Crystal & System & Theory & Remark & Result \\
\hline
non-crystalline SiO₂ with 4.1 surface OH per nm² & reaction O-H* + O-Cu(hfac)* → (O)2Cu* + Hhfac (later ligand exchange; following O-H* + Cu(hfac)2 → O-Cu(hfac)* + Hhfac; the grafted Cu is bonded to one O and one OH of the surface), 1.45 nm² cell & transition-state theory on ωB97M-V//r²SCAN+rVV10 & r2SCAN+rVV10 missed its lab check on barriers; a higher saddle may lie on the way; a lower path may exist; may be largely strain; one patch of a glass that a learned potential made; the products lie above the transition state & log10(k/s⁻¹) at 100 °C -4.5; log10(k/s⁻¹) at 200 °C -0.9; log10(k/s⁻¹) at 300 °C 1.5; log10(k/s⁻¹) at 400 °C 3.2 \\
β-Si₃N₄(0001) with 6.0 × 10¹⁴ OH/cm² and 6.0 × 10¹⁴ NH/cm² & etch step (*N)2(*NH)Si(OH) + H2O(g) + H2O(g) → (*N)(*NH)Si(OH)2 + *NH + H2O(g) (H2O breaking the Si-N back bond (to *N), with a second H2O as the proton's relay), 1.50 nm² cell & transition-state theory on RPBE//r²SCAN+rVV10 & r2SCAN+rVV10 missed its lab check on barriers; the surface is metastable, as it has a lower form & log10 of the rate constant in s⁻¹ for reaction from the adsorbed state at 25 °C -27.1; log10 of the rate constant in s⁻¹ for reaction from the adsorbed state at 250 °C -10.6; log10 of the rate constant in s⁻¹ for reaction from the adsorbed state at 600 °C -1.9 \\
clean Ge(001)-(2×1) apart from the reaction site & reaction SiH2CH3* → SiH(CH3)* + H* (decomposition of an adsorbed fragment; the group's H moves to a surface Ge atom that is bonded to its site, and its Si atom bonds to a surface Ge atom that is bonded to its site) at neighbouring atoms of two dimers in one row (Ge-SiH2CH3 and Ge-H), 2.56 nm² cell & transition-state theory on RPBE//r²SCAN+rVV10 & r2SCAN+rVV10 missed its lab check on barriers; a state with two lone dangling bonds may have a lower, spin-polarized form; the reference surface relaxed to a lower form & log10(k/s⁻¹) at 300 °C 7.0; log10(k/s⁻¹) at 400 °C 7.8; log10(k/s⁻¹) at 500 °C 8.5 \\